TlBa3I2 (Immm, no. 71) by r²SCAN+rVV10 → avg. Bader charge (Tl) -1.89 e, avg. Bader charge (Ba) 1.24 e, avg. Bader charge (I) -0.92 e
CsTmSiS4 (P212121, no. 19) by r²SCAN+rVV10 → avg. Bader charge (Cs) 0.84 e, avg. Bader charge (Tm) 2.01 e, avg. Bader charge (Si) 2.71 e, avg. Bader charge (S) -1.39 e
Ba4Ga4SnSe12 (P-421c) by r²SCAN+rVV10 → avg. Bader charge (Ba) 1.49 e, avg. Bader charge (Ga) 1.06 e, avg. Bader charge (Sn) 1.29 e, avg. Bader charge (Se) -0.96 e
Ba3LuIr2O9 (P63/mmc) by DFT (r2SCAN) → avg. Bader charge (Ba) 1.61 e, avg. Bader charge (Lu) 2.17 e, avg. Bader charge (Ir) 1.81 e, avg. Bader charge (O) -1.18 e
V2CoNiIr2Al2 (P-4m2, no. 115) by DFT (r2SCAN) → avg. Bader charge (V) 1.21 e, avg. Bader charge (Co) -0.47 e, avg. Bader charge (Ni) -0.55 e, avg. Bader charge (Ir) -2.76 e, avg. Bader charge (Al) 2.06 e
Sc2NbRh5 (Pbam) by DFT (r2SCAN) → avg. Bader charge (Sc) 1.59 e, avg. Bader charge (Nb) 1.36 e, avg. Bader charge (Rh) -0.91 e
SrPd5Si3 (Cmcm, no. 63) by DFT (r2SCAN) → avg. Bader charge (Sr) 1.46 e, avg. Bader charge (Pd) -0.62 e, avg. Bader charge (Si) 0.54 e
BaPdTeO6 (P312, no. 149) by DFT (r2SCAN) → avg. Bader charge (Ba) 1.72 e, avg. Bader charge (Pd) 1.52 e, avg. Bader charge (Te) 3.36 e, avg. Bader charge (O) -1.10 e
SrPtGa2 (Cmcm, no. 63) by DFT (r2SCAN) → avg. Bader charge (Sr) 1.41 e, avg. Bader charge (Pt) -1.46 e, avg. Bader charge (Ga) 0.03 e
La6NiRu2 (C2/m, no. 12) by DFT (r2SCAN) → avg. Bader charge (La) 0.88 e, avg. Bader charge (Ni) -1.54 e, avg. Bader charge (Ru) -1.87 e
NiSi3P4 (I-42m, no. 121) by DFT (r2SCAN) → avg. Bader charge (Ni) 0.03 e, avg. Bader charge (Si) 1.99 e, avg. Bader charge (P) -1.50 e
Sc3Au2Zn9 (Immm, no. 71) by DFT (r2SCAN) → avg. Bader charge (Sc) 1.56 e, avg. Bader charge (Au) -1.08 e, avg. Bader charge (Zn) -0.28 e
CuPdSe (C2/m, no. 12) by DFT (r2SCAN) → avg. Bader charge (Cu) 0.34 e, avg. Bader charge (Pd) 0.00 e, avg. Bader charge (Se) -0.34 e
NiAl6Si2 (P-62m, no. 189) by DFT (r2SCAN) → avg. Bader charge (Ni) -4.16 e, avg. Bader charge (Al) 1.56 e, avg. Bader charge (Si) -2.59 e
HfAgAuIn (F-43m, no. 216) by DFT (r2SCAN) → avg. Bader charge (Hf) 1.68 e, avg. Bader charge (Ag) -0.69 e, avg. Bader charge (Au) -1.34 e, avg. Bader charge (In) 0.36 e
VFeRhIr (I-4m2, no. 119) by DFT (r2SCAN) → avg. Bader charge (V) 1.25 e, avg. Bader charge (Fe) 0.53 e, avg. Bader charge (Rh) -0.65 e, avg. Bader charge (Ir) -1.13 e
LaZnAsN (R3m, no. 160) by DFT (r2SCAN) → avg. Bader charge (La) 1.85 e, avg. Bader charge (Zn) 0.61 e, avg. Bader charge (As) -0.86 e, avg. Bader charge (N) -1.59 e
MoCrIr6 (P-6m2, no. 187) by DFT (r2SCAN) → avg. Bader charge (Mo) 1.20 e, avg. Bader charge (Cr) 1.14 e, avg. Bader charge (Ir) -0.39 e
Co3FeSe4 (Cm, no. 8) by DFT (r2SCAN) → avg. Bader charge (Co) 0.67 e, avg. Bader charge (Fe) 0.81 e, avg. Bader charge (Se) -0.70 e
KNa2AlO3 (Pnma, no. 62) by DFT (r2SCAN) → avg. Bader charge (K) 0.80 e, avg. Bader charge (Na) 0.86 e, avg. Bader charge (Al) 2.54 e, avg. Bader charge (O) -1.68 e
WMo2Te2Se4 (P3m1, no. 156) by r²SCAN+rVV10 → avg. Bader charge (W) 0.68 e, avg. Bader charge (Mo) 1.09 e, avg. Bader charge (Te) -0.33 e, avg. Bader charge (Se) -0.55 e
SrCu2GaF8 (P-1) by r²SCAN+U → avg. Bader charge (Sr) 1.74 e, avg. Bader charge (Cu) 1.14 e, avg. Bader charge (Ga) 2.20 e, avg. Bader charge (F) -0.78 e
CsAg3Se2 (C2/m, no. 12) by r²SCAN+rVV10 → avg. Bader charge (Cs) 0.78 e, avg. Bader charge (Ag) 0.24 e, avg. Bader charge (Se) -0.74 e
Hf3Zr3AuSb2 (P-62m, no. 189) by DFT (r2SCAN) → avg. Bader charge (Hf) 1.09 e, avg. Bader charge (Zr) 1.03 e, avg. Bader charge (Au) -2.59 e, avg. Bader charge (Sb) -1.88 e